Computed values

compound, system, functional, result
second transition state for Si–N bond breaking in aqueous SiCN etching by H2O with the aid of NH₃ (cluster model Si(CH₃)(NH₂)₂-NHSiH₃), "3 further explicit waters, etchant at 1 mol/L, associative path; at this point: H transfer", B3LYP-D4/C-PCM, d(Si–N) for the bond to the leaving group 1.762 Å; magnitude of the imaginary vibrational frequency 908 1/cm
TS-1 of the aqueous Si–N bond cleavage of Si(NH₂)₂(OH)–N(SiH₃)₂ (cluster representing Si3N4) by OH⁻ with N(CH₃)₄⁺, "3 further explicit waters, etchant at 1 mol/L, its parts already together, associative path; at this point: Si-O forms and H transfer", B3LYP-D4/C-PCM, d(Si–N) for the bond to the leaving group 1.772 Å; magnitude of the imaginary vibrational frequency 134 1/cm; length of the partially formed Si-O bond 2.546 Å; bond angle between the attacking and departing groups 174 degrees
first intermediate in the aqueous cleavage of the Si-N bond of SiF2-NH in the ring SiF2NH(SiH2NH)2 (a cluster model of silicon nitride) by water (helped by H3PO4), "3 further explicit waters, etchant at 1 mol/L, associative path; at this point: adduct", B3LYP-D4/C-PCM, d(Si–N) for the bond to the leaving group 1.738 Å; Si-O bond length (entering group) 1.929 Å; bond angle between the newly attached and departing groups 85 degrees
silicon nitride cluster model Si(NH₂)(OH)₂-NH₂ in the second intermediate state of its Si–N bond-breaking reaction with aqueous H₂PO₄⁻, "3 further explicit waters, etchant at 1 mol/L, associative path; at this point: adduct", B3LYP-D4/C-PCM, d(Si–N) for the bond to the leaving group 1.994 Å
the transition state of the gas-phase ligand exchange Sc(Me-amd)Cp2 + Si2H6 → ScHCp2 + CH3NC(CH3)N(CH3)SiH2SiH3, "singlet path, step 1 of 2; Me-amd: N,N'-dimethylacetamidinate", ωB97X-D3(BJ), Si-N internuclear distance for the bond formed in going from reactants to products 2.41 Å; Mayer bond index of the Si-N bond that the reaction creates 0.17